Calculated properties

Q: What does Stillinger-Weber (force field) give for Zn2SSe (P3m1) (+2.25% uniaxial strain along [0001])?
A: The strain energy is 3.780 meV/atom and the σ_uniaxial (tensile > 0) is 2.413 GPa.

Q: What does HSE06 give for RbNa₂YCl₆ (#146)?
A: The calculated VBM–CBM gap is 6.8 eV.

Task: estimate the GGA-PBEsol result for Ru₃Al₂Sn (#164).
Answer: lowest optical phonon frequency at Γ (imaginary shown as negative) 142.1 cm-1

Task: estimate the TASK result for thallium(I) orthovanadate (Tl₃VO₄) (#44) (under uniaxial strain of +1.5% in the [100] direction, other dimensions fixed).
Answer: calculated VBM–CBM gap 3.6 eV